Sb4S3SeTe2, two-dimensional (2D) nanosheet, uniaxial ΔL/L0 = +1.2% along the in-plane direction orthogonal to a shortest lattice vector by PBE+D3(BJ) (remark: doubtful) → electron affinity 4.49 eV